formula	symmetry	functional	remark	energy of mixing from Hg2NCl and Hg2NI in the P63/mmc structure [meV/atom]
trigonal Hg<sub>8</sub>N<sub>4</sub>ICl<sub>3</sub>	P-3m1	PET-OMat-S (machine-learned potential)	doubtful: the cell and its end members may not have kept one structure	4.566
hexagonal Hg<sub>4</sub>N<sub>2</sub>ICl	P6<sub>3</sub>/mmc	LDA	doubtful: it includes the strain energy of another functional's geometry	-5.671